First-principles data

At the HSE level, Cs<sub>2</sub>BaCaZnSe<sub>4</sub> (Cm) ((010)-plane biaxial strain: +1%) shows a theoretical band gap E<sub>g</sub> of 2.56 eV.
At the GGA-PBEsol level, MgScNO (P4/mmm) (at 7.5 GPa) shows a theoretical band gap E<sub>g</sub> of 0.69 eV.
At the rev-vdW-DF2 level, AlTe (Fm-3m) shows a theoretical band gap E<sub>g</sub> of 0.00 eV.
At the HSE level, LuZr3N4 (Cmmm) shows a theoretical band gap E<sub>g</sub> of 0.00 eV.
In the lab, ZnS (zincblende, F-43m) shows a band gap of 3.54 eV (300 K, direct). According to GGA-PBEsol, 9R-ZnS has a theoretical band gap E<sub>g</sub> of 2.13 eV.
According to HISS, Ti<sub>2</sub>Ni<sub>3</sub>Al (P4/mmm) has a theoretical band gap E<sub>g</sub> of 0.00 eV.
According to HSE, InAl2BAs4 (Amm2) has a theoretical band gap E<sub>g</sub> of 0.64 eV.
According to revPBE0+SOC, Al<sub>4</sub>GaN<sub>5</sub> (Immm) ((001)-plane biaxial strain: -1.2%) has a theoretical band gap E<sub>g</sub> of 5.45 eV.